Calculated properties

Formula  Space group  System  Theory  Remark  Result
Ni6TiSi2Ge2  Amm2, #38  -  vdW-DF-C09  -  density of electronic states g(E) within roughly 0.4 eV on either side of the Fermi level 0.574 states/eV per atom
Fe5AgGe2  Pn-3m, #224  far pair  MGGAC  -  density of electronic states g(E) within roughly 0.4 eV on either side of the Fermi level 0.657 states/eV per atom; spin polarization near E_F -54.10 %; total spin magnetic moment of the cell 26.97 Bohr magnetons; maximum local spin moment 2.879 Bohr magnetons
BaIr2BP  I4mm, #107  -  HSE12  -  density of electronic states g(E) within roughly 0.4 eV on either side of the Fermi level 0.175 states/eV per atom
Sc3Ru2Pt  P-3m1, #164  substitutional silver on the platinum site (Ag_Pt), 1 in 6  DFT (PBEsol)  -  density of electronic states g(E) within roughly 0.4 eV on either side of the Fermi level 0.403 states/eV per atom
ZrNbMoN3  P-3m1  neutral H interstitial, 48-atom cell  SG4  -  density of electronic states g(E) within roughly 0.4 eV on either side of the Fermi level 0.382 states/eV per atom
Sr3Ta2TiO9  P-3m1, #164  neutral strontium monovacancy (V_Sr) (site 1 of 2), 45-atom cell  r2SCAN meta-GGA  -  density of electronic states g(E) within roughly 0.4 eV on either side of the Fermi level 0.211 states/eV per atom
Al4NAs3  C2, #5  neutral hydrogen in an interstitial position (H_i), 48-atom cell  HLE17  -  density of electronic states g(E) within roughly 0.4 eV on either side of the Fermi level 0.158 states/eV per atom
TaRu3B  Pm-3m, #221  neutral native ruthenium interstitial (Ru_i), 40-atom cell  HSE06 hybrid DFT  -  density of electronic states g(E) within roughly 0.4 eV on either side of the Fermi level 0.256 states/eV per atom
Ag4BiSb  F-43m  Sn substituting for Bi, 1 in 4  r2SCAN meta-GGA  doubtful  density of electronic states g(E) within roughly 0.4 eV on either side of the Fermi level 0.371 states/eV per atom
V2Al3  P4132, #213  -  WC  -  density of electronic states g(E) within roughly 0.4 eV on either side of the Fermi level 0.946 states/eV per atom
Sr6IrPt  P-31c  neutral Sr vacancy, 32-atom cell  DFT-LDA  -  density of electronic states g(E) within roughly 0.4 eV on either side of the Fermi level 0.538 states/eV per atom
C14 TaCo2  P63/mmc, #194  substitutional manganese on the cobalt site (Mn_Co) (site 1 of 2), 1 in 24  r2SCAN meta-GGA  -  density of electronic states g(E) within roughly 0.4 eV on either side of the Fermi level 1.226 states/eV per atom; spin polarization near E_F -15.01 %; total spin magnetic moment of the cell 37.25 Bohr magnetons; maximum local spin moment 2.812 Bohr magnetons
Fe3Co3Ni4  P3m1, #156  substitutional ruthenium on the iron site (Ru_Fe) (site 3 of 3), 16.7% Ru  DFT-LDA  -  density of electronic states g(E) within roughly 0.4 eV on either side of the Fermi level 1.380 states/eV per atom; spin polarization near E_F -20.15 %; total spin magnetic moment of the cell 24.55 Bohr magnetons; maximum local spin moment 2.180 Bohr magnetons
rhombohedral LaCuO3  -  substitutional arsenic on the copper site (As_Cu), 25% As  MS-PBEl  -  density of electronic states g(E) within roughly 0.4 eV on either side of the Fermi level 0.240 states/eV per atom
Al3N2As  P3m1, #156  neutral nitrogen monovacancy (V_N) (site 1 of 4), 48-atom cell  DFT-LDA  -  density of electronic states g(E) within roughly 0.4 eV on either side of the Fermi level 0.153 states/eV per atom
B2 NiAl  Pm-3m  Cr substituting for Ni, 25% Cr  r2SCAN meta-GGA  doubtful: the average over energy may be far from the value at the Fermi level itself, and can even change the other way  density of electronic states g(E) within roughly 0.4 eV on either side of the Fermi level 0.588 states/eV per atom